Computed values

compound & case & theory & remark & total electron-impact ionization cross section at 50 eV [Å²] & total electron-impact ionization cross section at 70 eV [Å²] & total electron-impact ionization cross section at 100 eV [Å²] & total electron-impact ionization cross section at 200 eV [Å²] & total electron-impact ionization cross section at 500 eV [Å²] & total electron-impact ionization cross section at 1000 eV [Å²] \\
\hline
gaseous SiH2(tBu) & name: (tert-butyl)dihydridosilicon & binary-encounter-Bethe (BEB) theory on Hartree-Fock orbitals with an ωB97M-V threshold & not checked against measurements & 14.1 & 14.8 & 14.2 & 11.0 & 6.29 & 3.78 \\
gaseous GaMe2(NMe2) & name: (dimethylamido)dimethylgallium & binary-encounter-Bethe (BEB) theory on Hartree-Fock orbitals with an ωB97M-V threshold & not checked against measurements & 15.9 & 16.9 & 16.5 & 13.2 & 7.93 & 4.89 \\
gaseous Zr(NH2)3 & name: triamidozirconium & binary-encounter-Bethe (BEB) theory on Hartree-Fock orbitals with an ωB97M-V threshold & not checked against measurements; Hartree-Fock's electronic state may differ from DFT's & 12.4 & 13.0 & 12.6 & 10.0 & 5.91 & 3.59 \\
gaseous GeMe2(iPr) & name: isopropyldimethylgermanium & binary-encounter-Bethe (BEB) theory on Hartree-Fock orbitals with an ωB97M-V threshold & not checked against measurements & 17.1 & 17.8 & 17.1 & 13.2 & 7.59 & 4.56 \\
gaseous As(NMe2) & name: (dimethylamido)arsenic & binary-encounter-Bethe (BEB) theory on Hartree-Fock orbitals with an ωB97M-V threshold & not checked against measurements; a ground state's spin is unsure & 11.3 & 11.7 & 11.2 & 8.65 & 4.97 & 2.99 \\
gaseous CrCp & name: (cyclopentadienyl)chromium & binary-encounter-Bethe (BEB) theory on Hartree-Fock orbitals with an ωB97M-V threshold & not checked against measurements; Hartree-Fock's electronic state may differ from DFT's & 13.7 & 14.3 & 13.9 & 11.1 & 6.61 & 4.04 \\
gaseous SiH2(OiPr) & name: dihydrido(isopropoxo)silicon & binary-encounter-Bethe (BEB) theory on Hartree-Fock orbitals with an ωB97M-V threshold & not checked against measurements & 12.2 & 13.0 & 12.7 & 10.1 & 5.89 & 3.57 \\
gaseous Ni(iPr-amd) & name: (N,N'-diisopropylacetamidinato)nickel & binary-encounter-Bethe (BEB) theory on Hartree-Fock orbitals with an ωB97M-V threshold & not checked against measurements; Hartree-Fock's electronic state may differ from DFT's & 25.1 & 27.3 & 27.2 & 22.6 & 13.9 & 8.61 \\
gaseous HfF(NH3) & name: amminefluorohafnium & binary-encounter-Bethe (BEB) theory on Hartree-Fock orbitals with an ωB97M-V threshold & not checked against measurements; its ionization threshold is unsure; Hartree-Fock's electronic state may differ from DFT's & 9.95 & 10.0 & 9.48 & 7.43 & 4.39 & 2.67 \\
gaseous Mo(acac) & name: (acetylacetonato)molybdenum & binary-encounter-Bethe (BEB) theory on Hartree-Fock orbitals with an ωB97M-V threshold & not checked against measurements; Hartree-Fock's electronic state may differ from DFT's; a ground state's spin is unsure & 17.7 & 18.8 & 18.5 & 15.0 & 8.97 & 5.49 \\
gaseous Fe(C4H6)(CO) & name: (butadiene)(carbonyl)iron & binary-encounter-Bethe (BEB) theory on Hartree-Fock orbitals with an ωB97M-V threshold & not checked against measurements; Hartree-Fock's electronic state may differ from DFT's; spin-contaminated & 13.1 & 14.3 & 14.3 & 12.0 & 7.45 & 4.63 \\
gaseous ZrBr & name: zirconium monobromide & binary-encounter-Bethe (BEB) theory on Hartree-Fock orbitals with an ωB97M-V threshold & not checked against measurements; Hartree-Fock's electronic state may differ from DFT's; a ground state's spin is unsure & 10.5 & 10.2 & 9.39 & 6.92 & 3.86 & 2.30 \\
gaseous Hf(MeCp)2(OMe) & name: methoxobis(methylcyclopentadienyl)hafnium & binary-encounter-Bethe (BEB) theory on Hartree-Fock orbitals with an ωB97M-V threshold & not checked against measurements; Hartree-Fock's electronic state may differ from DFT's & 34.1 & 36.0 & 35.0 & 27.7 & 16.2 & 9.85 \\
gaseous ZrCp(NMe2)3 & name: (cyclopentadienyl)tris(dimethylamido)zirconium & binary-encounter-Bethe (BEB) theory on Hartree-Fock orbitals with an ωB97M-V threshold & not checked against measurements; Hartree-Fock's electronic state may differ from DFT's & 36.0 & 38.3 & 37.4 & 29.8 & 17.5 & 10.6 \\
gaseous In(NMe2) & name: (dimethylamido)indium & binary-encounter-Bethe (BEB) theory on Hartree-Fock orbitals with an ωB97M-V threshold & not checked against measurements & 12.3 & 12.9 & 12.4 & 9.93 & 5.94 & 3.64 \\
gaseous ReBr & name: rhenium monobromide & binary-encounter-Bethe (BEB) theory on Hartree-Fock orbitals with an ωB97M-V threshold & not checked against measurements; Hartree-Fock's electronic state may differ from DFT's; a ground state's spin is unsure & 9.52 & 9.57 & 8.98 & 6.84 & 3.92 & 2.35 \\
gaseous Pt(acac) & name: (acetylacetonato)platinum & binary-encounter-Bethe (BEB) theory on Hartree-Fock orbitals with an ωB97M-V threshold & not checked against measurements; Hartree-Fock's electronic state may differ from DFT's & 19.0 & 20.4 & 20.3 & 16.6 & 10.0 & 6.15 \\
gaseous TiEtCl & name: chloro(ethyl)titanium & binary-encounter-Bethe (BEB) theory on Hartree-Fock orbitals with an ωB97M-V threshold & not checked against measurements; its ionization threshold is unsure; Hartree-Fock's electronic state may differ from DFT's & 12.1 & 12.7 & 12.3 & 9.73 & 5.71 & 3.46 \\
gaseous Ni(CO)(PH3) & name: carbonyl(phosphine)nickel & binary-encounter-Bethe (BEB) theory on Hartree-Fock orbitals with an ωB97M-V threshold & not checked against measurements; its ionization threshold is unsure; Hartree-Fock's electronic state may differ from DFT's & 9.72 & 10.6 & 10.8 & 9.39 & 6.12 & 3.91 \\
gaseous HfCp(OH)2 & name: (cyclopentadienyl)dihydroxohafnium & binary-encounter-Bethe (BEB) theory on Hartree-Fock orbitals with an ωB97M-V threshold & not checked against measurements; Hartree-Fock's electronic state may differ from DFT's & 17.7 & 18.8 & 18.4 & 14.8 & 8.82 & 5.38 \\
gaseous InMe(OiPr) & name: isopropoxo(methyl)indium & binary-encounter-Bethe (BEB) theory on Hartree-Fock orbitals with an ωB97M-V threshold & not checked against measurements & 15.4 & 16.5 & 16.3 & 13.3 & 8.00 & 4.92 \\
gaseous Ru(CO) & name: carbonylruthenium & binary-encounter-Bethe (BEB) theory on Hartree-Fock orbitals with an ωB97M-V threshold & not checked against measurements; Hartree-Fock's electronic state may differ from DFT's & 8.87 & 9.35 & 9.23 & 7.59 & 4.62 & 2.84 \\
gaseous SiMe2(OSiMe3) & name: dimethyl(trimethylsiloxo)silicon & binary-encounter-Bethe (BEB) theory on Hartree-Fock orbitals with an ωB97M-V threshold & not checked against measurements & 20.6 & 21.8 & 21.2 & 16.6 & 9.66 & 5.83 \\
gaseous SnEt2Cl & name: chlorodiethyltin & binary-encounter-Bethe (BEB) theory on Hartree-Fock orbitals with an ωB97M-V threshold & not checked against measurements & 17.6 & 18.3 & 17.5 & 13.4 & 7.68 & 4.60 \\